Relaxed structures from a DFT study of Pt on Nb's site at the 1/2⟨111⟩ screw dislocation in Nb (Im-3m)

They can include metastable forms and reference structures, such as a clean host or a free molecule. Learned potentials proposed many of the starting structures, and made any amorphous part.

The defect in the dipole's cell (Nb404Pt), relaxed in PBEsol with the first 222 atoms held:
405
Lattice="20.0833 -20.8592 1.4861 20.0833 20.8592 -1.4861 0 0 8.5031" pbc="T T T"
Nb 34.175 3.365 -0.151
Nb 6.013 5.881 -0.106
Nb 15.473 -1.025 0.122
Nb 30.237 1.029 0.224
Nb 10.142 3.651 0.221
Nb 30.234 5.734 0.209
Nb 27.484 -3.616 0.392
Nb 11.457 -8.085 0.644
Nb 11.462 -3.385 0.558
Nb 32.935 1.031 0.701
Nb 8.775 1.329 0.714
Nb 36.821 3.387 0.676
Nb 4.669 3.598 0.686
Nb 26.17 -1.316 1.019
Nb 18.139 -1.093 1.017
Nb 32.847 5.721 0.962
Nb 8.76 5.883 1.038
Nb 22.065 -3.538 1.114
Nb 18.024 -5.757 1.225
Nb 31.607 -1.334 1.165
Nb 7.447 -1.036 1.178
Nb 18.022 -15.104 1.255
Nb 22.016 -12.722 1.275
Nb 18.009 -10.43 1.293
Nb 22.019 -8.134 1.258
Nb 26.105 -5.878 1.344
Nb 14.088 -3.372 1.294
Nb 28.92 3.38 1.321
Nb 26.103 -10.428 1.428
Nb 14.072 -8.076 1.438
Nb 14.071 -12.788 1.451
Nb 35.56 1.017 1.526
Nb 3.401 1.272 1.47
Nb 10.148 -5.739 1.67
Nb 30.24 -3.655 1.658
Nb 10.145 -1.034 1.655
Nb 7.389 3.617 1.793
Nb 20.811 -1.182 1.946
Nb 31.551 3.379 1.945
Nb 20.809 -19.681 2.008
Nb 31.542 8.079 2.007
Nb 20.682 -5.812 2.14
Nb 24.762 -3.595 2.12
Nb 16.736 -3.391 2.119
Nb 28.871 -1.329 2.136
Nb 12.847 -1.041 2.131
Nb 20.678 -15.047 2.173
Nb 20.67 -10.429 2.211
Nb 16.691 -12.777 2.273
Nb 24.733 -12.705 2.3
Nb 24.736 -8.151 2.282
Nb 16.692 -8.084 2.259
Nb 12.761 -5.727 2.421
Nb 38.224 1.089 2.424
Nb 6.077 1.315 2.434
Nb 12.764 -10.432 2.472
Nb 28.852 -5.884 2.488
Nb 27.535 1.036 2.581
Nb 11.511 1.324 2.578
Nb 34.175 3.365 2.683
Nb 6.013 5.881 2.729
Nb 8.831 -3.384 2.768
Nb 23.49 -1.273 2.89
Nb 19.394 -3.457 3.008
Nb 15.473 -1.025 2.956
Nb 30.234 5.734 3.043
Nb 19.392 -17.403 3.054
Nb 19.336 -8.107 3.14
Nb 23.378 -5.862 3.127
Nb 30.237 1.029 3.058
Nb 10.142 3.651 3.055
Nb 15.39 -15.137 3.239
Nb 23.371 -14.994 3.162
Nb 19.334 -12.752 3.156
Nb 23.37 -10.428 3.205
Nb 15.388 -5.726 3.211
Nb 27.484 -3.616 3.227
Nb 15.38 -10.431 3.275
Nb 27.473 -12.699 3.39
Nb 27.478 -8.159 3.373
Nb 11.462 -3.385 3.392
Nb 11.457 -8.085 3.478
Nb 32.935 1.031 3.535
Nb 8.775 1.329 3.548
Nb 36.821 3.387 3.51
Nb 4.669 3.598 3.52
Nb 32.847 5.721 3.796
Nb 22.065 -3.538 3.949
Nb 26.17 -1.316 3.853
Nb 18.139 -1.093 3.851
Nb 8.76 5.883 3.872
Nb 22.059 -17.322 4
Nb 31.607 -1.334 3.999
Nb 7.447 -1.036 4.012
Nb 18.022 -15.104 4.089
Nb 22.016 -12.722 4.109
Nb 18.009 -10.43 4.128
Nb 22.019 -8.134 4.092
Nb 18.024 -5.757 4.059
Nb 14.088 -3.372 4.128
Nb 26.105 -5.878 4.179
Nb 28.92 3.38 4.155
Nb 14.071 -12.788 4.286
Nb 26.103 -10.428 4.262
Nb 14.072 -8.076 4.272
Nb 3.401 1.272 4.305
Nb 35.56 1.017 4.36
Nb 10.148 -5.739 4.504
Nb 30.24 -3.655 4.492
Nb 10.145 -1.034 4.489
Nb 7.389 3.617 4.627
Nb 20.809 -19.681 4.843
Nb 20.811 -1.182 4.78
Nb 31.551 3.379 4.78
Nb 31.542 8.079 4.841
Nb 20.678 -15.047 5.007
Nb 20.67 -10.429 5.046
Nb 20.682 -5.812 4.975
Nb 24.762 -3.596 4.954
Nb 16.736 -3.391 4.953
Nb 28.871 -1.329 4.97
Nb 12.847 -1.041 4.966
Nb 16.691 -12.777 5.107
Nb 24.733 -12.705 5.135
Nb 24.736 -8.151 5.116
Nb 16.692 -8.084 5.093
Nb 12.764 -10.432 5.306
Nb 28.852 -5.884 5.322
Nb 12.761 -5.727 5.255
Nb 38.224 1.089 5.258
Nb 6.077 1.315 5.268
Nb 27.535 1.036 5.416
Nb 11.511 1.324 5.412
Nb 34.175 3.365 5.518
Nb 8.831 -3.384 5.602
Nb 6.013 5.881 5.563
Nb 23.49 -1.273 5.725
Nb 19.394 -3.457 5.843
Nb 15.473 -1.025 5.79
Nb 19.392 -17.404 5.888
Nb 30.237 1.029 5.892
Nb 10.142 3.651 5.89
Nb 30.234 5.734 5.878
Nb 23.371 -14.994 5.996
Nb 19.334 -12.752 5.99
Nb 23.37 -10.427 6.039
Nb 19.336 -8.107 5.975
Nb 23.378 -5.862 5.961
Nb 15.388 -5.726 6.045
Nb 15.39 -15.137 6.073
Nb 15.38 -10.431 6.11
Nb 27.484 -3.616 6.061
Nb 27.473 -12.699 6.225
Nb 27.478 -8.159 6.207
Nb 11.462 -3.385 6.226
Nb 11.457 -8.085 6.313
Nb 36.821 3.387 6.344
Nb 32.935 1.031 6.37
Nb 8.775 1.329 6.382
Nb 4.669 3.598 6.355
Nb 32.847 5.721 6.63
Nb 26.17 -1.316 6.688
Nb 18.139 -1.093 6.686
Nb 8.76 5.883 6.706
Nb 22.059 -17.322 6.834
Nb 22.065 -3.538 6.783
Nb 31.607 -1.334 6.833
Nb 7.447 -1.036 6.847
Nb 18.022 -15.104 6.923
Nb 22.016 -12.722 6.943
Nb 22.019 -8.134 6.926
Nb 18.024 -5.757 6.894
Nb 18.009 -10.43 6.962
Nb 26.105 -5.878 7.013
Nb 14.088 -3.372 6.962
Nb 28.92 3.38 6.99
Nb 14.071 -12.788 7.12
Nb 26.103 -10.428 7.097
Nb 14.072 -8.075 7.106
Nb 3.401 1.272 7.139
Nb 35.56 1.017 7.195
Nb 10.148 -5.739 7.339
Nb 30.24 -3.655 7.327
Nb 10.145 -1.034 7.324
Nb 7.389 3.617 7.461
Nb 20.811 -1.182 7.614
Nb 31.551 3.379 7.614
Nb 20.809 -19.681 7.677
Nb 31.542 8.079 7.675
Nb 20.678 -15.047 7.841
Nb 20.682 -5.812 7.809
Nb 24.762 -3.595 7.789
Nb 16.736 -3.391 7.787
Nb 28.871 -1.329 7.804
Nb 12.847 -1.041 7.8
Nb 16.691 -12.777 7.942
Nb 20.67 -10.429 7.88
Nb 16.692 -8.084 7.927
Nb 24.733 -12.705 7.969
Nb 24.736 -8.151 7.951
Nb 12.764 -10.432 8.14
Nb 12.761 -5.727 8.089
Nb 38.224 1.089 8.092
Nb 6.077 1.315 8.103
Nb 28.852 -5.884 8.157
Nb 11.511 1.324 8.247
Nb 27.535 1.036 8.25
Nb 8.831 -3.384 8.437
Nb 23.49 -1.273 8.559
Nb 19.392 -17.403 8.723
Nb 19.394 -3.457 8.677
Nb 23.371 -14.994 8.831
Nb 19.334 -12.752 8.824
Nb 19.336 -8.107 8.809
Nb 23.378 -5.862 8.795
Nb 15.39 -15.137 8.907
Nb 15.38 -10.431 8.944
Nb 23.37 -10.427 8.874
Nb 15.388 -5.726 8.88
Nb 27.478 -8.159 9.042
Nb 27.473 -12.699 9.059
Nb 22.059 -17.322 9.669
Nb 20.988 17.394 -1.178
Nb 11.53 10.426 -0.654
Nb 27.611 10.428 -0.589
Nb 23.672 8.09 -0.376
Nb 15.662 8.153 -0.399
Nb 15.665 12.694 -0.416
Nb 23.672 12.762 -0.391
Nb 19.697 5.826 -0.26
Nb 19.709 10.424 -0.322
Nb 19.701 15.025 -0.292
Nb 23.644 3.391 -0.241
Nb 15.623 3.594 -0.239
Nb 19.572 1.181 -0.068
Nb 19.575 19.672 -0.13
Nb 10.149 8.155 0.206
Nb 36.982 -1.278 0.41
Nb 4.823 -1.022 0.352
Nb 26.3 8.075 0.444
Nb 14.275 10.424 0.447
Nb 26.3 12.779 0.431
Nb 14.283 5.877 0.536
Nb 26.293 3.369 0.585
Nb 22.36 5.747 0.647
Nb 18.372 8.148 0.634
Nb 22.347 10.425 0.595
Nb 18.375 12.7 0.617
Nb 22.361 15.104 0.618
Nb 18.325 17.31 0.713
Nb 31.625 -5.891 0.842
Nb 18.319 3.54 0.764
Nb 7.531 -5.728 0.919
Nb 22.243 1.089 0.862
Nb 14.214 1.313 0.86
Nb 35.716 -3.606 1.195
Nb 3.561 -3.396 1.202
Nb 28.921 8.08 1.237
Nb 12.911 8.157 1.34
Nb 12.915 12.692 1.322
Nb 24.978 10.426 1.445
Nb 12.898 3.614 1.488
Nb 24.988 5.727 1.502
Nb 17.013 10.424 1.507
Nb 24.986 15.126 1.474
Nb 17.013 5.873 1.589
Nb 21.038 8.103 1.568
Nb 21.039 12.747 1.554
Nb 17.02 14.975 1.556
Nb 10.146 -10.432 1.684
Nb 30.237 -8.16 1.674
Nb 20.989 3.459 1.702
Nb 20.992 17.394 1.656
Nb 24.908 1.022 1.756
Nb 16.893 1.271 1.824
Nb 34.375 -5.888 1.988
Nb 6.207 -3.373 2.03
Nb 11.534 5.882 2.226
Nb 11.533 10.425 2.184
Nb 27.614 10.427 2.241
Nb 34.306 -1.323 2.279
Nb 2.159 -1.094 2.29
Nb 27.617 5.725 2.294
Nb 15.656 8.153 2.431
Nb 15.658 12.694 2.413
Nb 23.673 12.764 2.438
Nb 28.857 -10.43 2.533
Nb 23.673 8.088 2.453
Pt 19.702 10.424 2.494
Nb 19.7 15.03 2.538
Nb 23.643 3.392 2.596
Nb 15.622 3.593 2.589
Nb 19.697 5.821 2.57
Nb 8.837 -8.084 2.709
Nb 19.574 19.672 2.704
Nb 19.571 1.183 2.767
Nb 32.994 -3.624 2.921
Nb 10.15 8.156 3.04
Nb 36.982 -1.278 3.244
Nb 4.822 -1.024 3.186
Nb 26.305 8.076 3.279
Nb 14.297 10.424 3.287
Nb 26.306 12.779 3.266
Nb 26.292 3.371 3.419
Nb 14.282 5.873 3.372
Nb 22.363 10.426 3.417
Nb 18.361 12.718 3.439
Nb 22.348 5.771 3.484
Nb 18.36 8.131 3.455
Nb 22.349 15.08 3.456
Nb 18.323 17.313 3.548
Nb 18.318 3.538 3.599
Nb 31.626 -5.89 3.677
Nb 22.241 1.092 3.695
Nb 14.212 1.311 3.696
Nb 7.532 -5.729 3.753
Nb 35.715 -3.604 4.024
Nb 3.56 -3.398 4.04
Nb 28.925 8.08 4.071
Nb 12.912 8.157 4.175
Nb 12.915 12.692 4.158
Nb 12.897 3.611 4.322
Nb 24.986 5.73 4.336
Nb 17.034 10.423 4.33
Nb 25.007 10.427 4.278
Nb 24.985 15.123 4.308
Nb 16.999 5.849 4.426
Nb 21.031 8.121 4.392
Nb 21.031 12.73 4.377
Nb 17.005 14.999 4.392
Nb 10.15 -10.432 4.519
Nb 30.238 -8.161 4.507
Nb 20.987 3.462 4.537
Nb 20.99 17.39 4.491
Nb 24.907 1.023 4.591
Nb 16.893 1.269 4.658
Nb 34.374 -5.885 4.823
Nb 6.205 -3.374 4.863
Nb 11.531 10.426 5.014
Nb 34.305 -1.32 5.115
Nb 2.157 -1.097 5.123
Nb 27.617 5.726 5.127
Nb 11.534 5.881 5.06
Nb 27.615 10.428 5.079
Nb 15.665 12.692 5.242
Nb 23.672 8.094 5.284
Nb 15.662 8.155 5.259
Nb 19.708 10.425 5.318
Nb 23.672 12.759 5.269
Nb 28.857 -10.43 5.368
Nb 23.643 3.392 5.427
Nb 15.621 3.591 5.427
Nb 19.696 5.826 5.4
Nb 19.7 15.024 5.368
Nb 8.84 -8.084 5.542
Nb 19.573 19.672 5.539
Nb 19.57 1.182 5.601
Nb 32.993 -3.622 5.756
Nb 10.15 8.156 5.874
Nb 4.821 -1.025 6.021
Nb 36.982 -1.277 6.078
Nb 26.304 8.072 6.113
Nb 14.278 10.423 6.128
Nb 26.305 12.783 6.099
Nb 14.28 5.877 6.204
Nb 26.292 3.37 6.252
Nb 22.359 5.751 6.327
Nb 18.368 8.143 6.295
Nb 22.353 10.425 6.259
Nb 18.371 12.706 6.278
Nb 22.361 15.101 6.299
Nb 18.319 3.541 6.434
Nb 18.325 17.311 6.383
Nb 31.625 -5.889 6.511
Nb 22.242 1.09 6.529
Nb 14.212 1.31 6.53
Nb 7.532 -5.729 6.587
Nb 35.714 -3.602 6.861
Nb 3.561 -3.397 6.871
Nb 28.924 8.08 6.907
Nb 12.913 8.156 7.008
Nb 12.917 12.693 6.99
Nb 25.005 10.427 7.102
Nb 24.987 15.124 7.141
Nb 12.899 3.612 7.157
Nb 24.988 5.73 7.169
Nb 17.001 5.854 7.249
Nb 21.035 8.114 7.233
Nb 17.025 10.424 7.171
Nb 21.037 12.736 7.218
Nb 17.008 14.994 7.215
Nb 30.237 -8.161 7.341
Nb 10.15 -10.432 7.353
Nb 24.909 1.02 7.425
Nb 20.985 3.457 7.372
Nb 16.893 1.27 7.493
Nb 34.371 -5.888 7.655
Nb 6.206 -3.373 7.697
Nb 34.305 -1.32 7.95
Nb 11.533 5.882 7.894
Nb 2.158 -1.095 7.957
Nb 27.617 5.724 7.963
Nb 28.856 -10.431 8.202
Nb 8.84 -8.084 8.379
Nb 32.994 -3.623 8.592

The defect in the perfect supercell (Nb215Pt), relaxed in PBEsol with the first 36 atoms held:
216
Lattice="21.3781 0 -0.9448 12.0252 20.8283 0 0 0 8.5031" pbc="T T T"
Nb 8.017 9.257 0
Nb 12.025 11.571 0
Nb 24.05 13.886 0
Nb 20.042 16.2 0
Nb 10.689 9.257 0.945
Nb 6.681 11.571 0.945
Nb 18.706 13.886 0.945
Nb 22.714 16.2 0.945
Nb 9.353 6.943 1.89
Nb 9.353 11.571 1.89
Nb 21.378 13.886 1.89
Nb 21.378 18.514 1.89
Nb 8.017 9.257 2.834
Nb 12.025 11.571 2.834
Nb 24.05 13.886 2.834
Nb 20.042 16.2 2.834
Nb 10.689 9.257 3.779
Nb 6.681 11.571 3.779
Nb 18.706 13.886 3.779
Nb 22.714 16.2 3.779
Nb 9.353 6.943 4.724
Nb 9.353 11.571 4.724
Nb 21.378 13.886 4.724
Nb 21.378 18.514 4.724
Nb 8.017 9.257 5.669
Nb 12.025 11.571 5.669
Nb 24.05 13.886 5.669
Nb 20.042 16.2 5.669
Nb 10.689 9.257 6.614
Nb 6.681 11.571 6.614
Nb 18.706 13.886 6.614
Nb 22.714 16.2 6.614
Nb 9.353 6.943 7.558
Nb 9.353 11.571 7.558
Nb 21.378 13.886 7.558
Nb 21.378 18.514 7.558
Nb 8.013 0.001 0
Nb 16.046 0.007 0
Nb 3.987 2.315 -0.002
Nb 12.031 2.314 0.005
Pt 20.042 2.314 -0.001
Nb 8.014 4.629 0.001
Nb 16.045 4.622 -0.001
Nb 24.038 4.621 -0.001
Nb 12.03 6.94 0.002
Nb 20.042 6.928 -0.001
Nb 16.037 9.254 -0.004
Nb 24.048 9.253 0.002
Nb 20.043 11.567 0
Nb 8.019 13.888 0.001
Nb 16.033 13.885 -0.002
Nb 12.026 16.205 -0.003
Nb 28.061 16.203 -0.002
Nb 16.028 18.517 -0.004
Nb 24.054 18.517 0.001
Nb 32.067 18.529 -0.001
Nb 2.661 0.007 0.944
Nb 10.692 0 0.944
Nb 18.706 0.004 0.949
Nb 6.676 2.314 0.939
Nb 14.719 2.313 0.945
Nb 10.693 4.628 0.945
Nb 18.707 4.627 0.945
Nb 6.677 6.94 0.944
Nb 14.703 6.94 0.948
Nb 22.705 6.926 0.941
Nb 18.705 9.252 0.946
Nb 14.698 11.572 0.947
Nb 22.712 11.569 0.944
Nb 10.688 13.89 0.945
Nb 26.723 13.886 0.946
Nb 14.694 16.203 0.948
Nb 30.731 16.205 0.947
Nb 18.702 18.518 0.943
Nb 26.727 18.517 0.948
Nb 5.34 0.004 1.89
Nb 13.37 0.002 1.889
Nb 21.368 0.017 1.875
Nb 1.333 2.312 1.891
Nb 9.356 2.315 1.889
Nb 17.392 2.314 1.878
Nb 5.34 4.625 1.889
Nb 13.371 4.625 1.889
Nb 21.367 4.609 1.876
Nb 17.368 6.947 1.893
Nb 25.38 6.936 1.886
Nb 21.376 9.249 1.887
Nb 5.343 9.253 1.888
Nb 13.362 9.257 1.888
Nb 17.371 11.572 1.889
Nb 25.385 11.569 1.888
Nb 13.358 13.888 1.889
Nb 17.368 16.204 1.889
Nb 25.387 16.201 1.89
Nb 13.351 18.531 1.886
Nb 29.394 18.51 1.893
Nb 8.018 0 2.833
Nb 16.05 0.008 2.831
Nb 4.014 2.314 2.835
Nb 12.029 2.314 2.834
Nb 20.042 2.312 2.818
Nb 8.018 4.628 2.834
Nb 16.051 4.618 2.83
Nb 24.035 4.618 2.828
Nb 12.03 6.941 2.836
Nb 20.041 6.925 2.829
Nb 16.035 9.256 2.832
Nb 24.047 9.252 2.831
Nb 20.042 11.568 2.834
Nb 8.016 13.886 2.835
Nb 16.032 13.889 2.834
Nb 12.023 16.209 2.832
Nb 28.061 16.203 2.836
Nb 16.027 18.52 2.831
Nb 24.055 18.515 2.835
Nb 32.068 18.532 2.83
Nb 2.656 0.009 3.772
Nb 10.69 -0.001 3.778
Nb 18.715 0.013 3.787
Nb 6.679 2.315 3.777
Nb 14.692 2.313 3.788
Nb 22.7 2.314 3.784
Nb 10.691 4.629 3.779
Nb 18.713 4.616 3.784
Nb 6.678 6.94 3.778
Nb 14.702 6.938 3.781
Nb 22.716 6.945 3.784
Nb 18.709 9.252 3.779
Nb 14.697 11.574 3.78
Nb 22.713 11.569 3.777
Nb 10.687 13.889 3.779
Nb 26.722 13.884 3.779
Nb 14.696 16.203 3.778
Nb 18.703 18.518 3.779
Nb 26.726 18.519 3.783
Nb 5.337 0.001 4.723
Nb 13.369 0 4.724
Nb 21.371 0.013 4.716
Nb 9.353 2.314 4.724
Nb 17.384 2.314 4.717
Nb 5.337 4.628 4.723
Nb 13.369 4.628 4.724
Nb 21.369 4.616 4.715
Nb 17.367 6.948 4.715
Nb 5.343 9.256 4.721
Nb 13.362 9.256 4.725
Nb 21.375 9.251 4.721
Nb 17.371 11.569 4.725
Nb 25.387 11.572 4.724
Nb 13.36 13.888 4.723
Nb 9.356 16.205 4.726
Nb 17.369 16.201 4.723
Nb 25.388 16.201 4.727
Nb 13.364 18.509 4.731
Nb 29.392 18.511 4.718
Nb 8.015 0 5.669
Nb 16.049 0.01 5.675
Nb 4.013 2.316 5.658
Nb 12.027 2.314 5.671
Nb 20.041 2.316 5.682
Nb 8.015 4.629 5.669
Nb 16.049 4.62 5.673
Nb 24.033 4.62 5.672
Nb 4.005 6.937 5.664
Nb 12.028 6.939 5.669
Nb 20.042 6.925 5.672
Nb 16.035 9.253 5.67
Nb 24.048 9.253 5.667
Nb 20.044 11.568 5.669
Nb 8.018 13.887 5.671
Nb 16.035 13.883 5.667
Nb 12.022 16.205 5.668
Nb 28.062 16.204 5.671
Nb 16.029 18.519 5.666
Nb 24.053 18.517 5.669
Nb 32.068 18.532 5.673
Nb 2.655 0.011 6.616
Nb 10.688 0 6.614
Nb 18.717 0.018 6.626
Nb 6.677 2.315 6.614
Nb 14.692 2.315 6.612
Nb 22.692 2.314 6.623
Nb 10.688 4.628 6.615
Nb 18.716 4.611 6.625
Nb 6.676 6.941 6.613
Nb 14.704 6.937 6.616
Nb 22.715 6.947 6.609
Nb 18.708 9.248 6.615
Nb 14.699 11.568 6.613
Nb 22.715 11.571 6.613
Nb 10.69 13.889 6.614
Nb 26.724 13.888 6.615
Nb 14.696 16.201 6.615
Nb 30.733 16.208 6.616
Nb 18.701 18.516 6.612
Nb 26.729 18.521 6.616
Nb 5.335 0.004 7.558
Nb 13.366 0.004 7.559
Nb 9.35 2.314 7.558
Nb 17.373 2.316 7.555
Nb 5.336 4.626 7.558
Nb 13.366 4.625 7.558
Nb 21.377 4.624 7.553
Nb 17.38 6.926 7.56
Nb 25.382 6.94 7.554
Nb 5.344 9.256 7.558
Nb 13.363 9.253 7.558
Nb 21.378 9.252 7.556
Nb 17.373 11.569 7.559
Nb 25.386 11.57 7.557
Nb 13.36 13.885 7.558
Nb 17.369 16.2 7.559
Nb 25.388 16.204 7.56
Nb 13.363 18.51 7.553
Nb 29.404 18.531 7.561
Nb -0.001 0.002 8.5
